Computed values

Y4CSeS2 (P2/m), I_S (site 2 of 2), 1 in 8 by DFT (PBEsol) -> substitutional energy 1.8 eV
In6NiMgSr2 (P-3m1) by r2SCAN meta-GGA -> cell volume per atom 26 Å3/atom
Al3PtCo2Zr3 (P-62m), (10-10) facet, 6.0 Å film by DFT (PBEsol) -> DOS within ~0.2 eV of EF 1.098 states/eV per atom
Ca3Ag2Zn7 (C2/m), neutral Ca-on-Ag antisite, 36-atom cell, from the pure elements by DFT (PBEsol) -> defect formation enthalpy ΔHf 0.7 eV
VTiO4 (P21/m), (010) facet, 11.0 Å film by LDA+U -> highest spin moment of any atom 1.718 Bohr magnetons
BeGeN2 (Pna21), (010) facet, 5.9 Å film by HISS+SOC -> E_vac − E_CBM 2.8 eV
Au5Hf (Cmmm), (010) facet, 12.0 Å film by vdW-DF-C09 -> theoretical energy gap 0.0 eV
MoNb2TaS8 (Pmm2), Nb_i^0, 24-atom cell, from the pure elements by r2SCAN+SOC (remark: doubtful: it includes the strain energy of another functional's geometry) -> defect formation enthalpy ΔHf -2.4 eV
CuNiCo2 (I-4m2), (100) facet, 3.5 Å film by HSE12s (remark: doubtful: it includes the strain energy of another functional's geometry) -> surface formation energy 1.6 J m⁻²
Sn2TaZrSe8 (P2/m), Zr_i^0, 36-atom cell, from the pure elements by PET-OMAD-S (machine-learned potential) (remark: doubtful: it includes the strain energy of another functional's geometry) -> defect formation enthalpy ΔHf -2.9 eV
NiPt2Fe (I-4m2) by HISS -> DOS within ~0.2 eV of EF 0.276 states/eV per atom, spin polarisation in the vicinity of the Fermi level -22.26 %, highest spin moment of any atom 3.740 Bohr magnetons
Pd2PtHfTe8 (P3m1), Pd_i^0, 36-atom cell, from the pure elements by r2SCAN-L (remark: doubtful: it includes the strain energy of another functional's geometry) -> defect formation enthalpy ΔHf -0.1 eV
Sn2Ca (R-3m) by r2SCAN meta-GGA -> DOS within ~0.4 eV of EF 0.191 states/eV per atom
InTi, (001) thin film, about 10 Å thick ({10-10} on the underlying hexagonal axes) by r2SCAN meta-GGA (remark: doubtful: the cells may be in different spin or electronic states, so their differences needn't come from the stated change) -> work function 4.8 eV
Al2SeS2 (Cc) by r2SCAN meta-GGA -> hole conductivity effective mass (directional harmonic mean) 1.188 m_0, E_mix (ref. Al2S3 and Al2Se3, both Imm2) 5.360 meV atom⁻¹
kermesite (Sb2OS2) (P-1), freestanding sheet, 1 layer by BLYP+D3 (remark: doubtful: it includes the strain energy of another functional's geometry) -> heat of formation -0.5 eV/atom
SnHgK2Se4 (I-42m), Va_Hg^0, 32-atom cell, from the pure elements by PET-OMat-S+D3(BJ) (machine-learned potential) -> defect formation enthalpy ΔHf 2.4 eV
Al3Ag7 (Pm), Au_Ag (site 3 of 7), 1 in 28 by DFT (PBEsol) -> substitutional energy -0.3 eV
ZrTiSi2Se2 (P4mm), neutral Se interstitial, 48-atom cell by r2SCAN+D3(BJ)-ATM -> theoretical E_gap (HOMO-LUMO) 0.000 eV
ZnSiO3 (Ibam), Bi_Si, 1 in 8 by DFT (PBEsol) -> substitutional energy 7.1 eV
SnSr3Ge2F18 (R32) by r2SCAN meta-GGA -> heat of formation -3.3 eV/atom
Y2RbCsSe4 (P-6m2) by mBEEF -> hole conductivity effective mass (directional harmonic mean) 0.684 m_0
BaAgSi, (11-20) film, about 11 Å thick (on the ordered crystal's own axes), with Au for the outermost Ag by HSE06 hybrid DFT -> DOS within ~0.2 eV of EF 0.649 states/eV per atom
Zn6TiZr5 (Cmmm) by DFT (PBEsol) -> DOS within ~0.4 eV of EF 0.557 states/eV per atom, polycrystalline shear modulus in the Voigt-Reuss-Hill approximation 49.81 GPa, aggregate Young's modulus Y (VRH) 131.1 GPa, Poisson's ratio (Hill) 0.316, polycrystalline longitudinal elastic wave velocity vl 5.096 km/s, polycrystalline transverse sound velocity 2.641 km/s